Computed values

Formula & Symmetry & System & Theory & Result \\
\hline
Nb5N6 & P63/mcm & -1.6% biaxial strain in the (10-10) plane & MACE-MPA-0 (machine-learned potential) & energy relative to the unstrained cell 9.555 meV/atom; mean in-plane stress, positive in tension -8.626 GPa \\
SrCaAl$_{2}$O$_{6}$ & P4/mmm & +0.75% uniaxial strain along [001] & r²SCAN & density of states within about 0.2 eV of the Fermi level 0.610 states/eV per atom \\
CdTiH3F3 & Pmmm & -1.2% uniaxial strain along [010] & PBEsol & lattice constant a 3.644 Å; lattice constant b 3.774 Å; lattice constant c 8.634 Å; density 3.081 g/cm³; mean distance to the nearest neighbour 1.840 Å; shortest distance from Cd to its first shell of neighbours 1.822 Å \\
Sn3Pb3Si2 & P3m1 & +2% uniaxial strain along [1-100] & PBE & mean transverse strain -0.522 % \\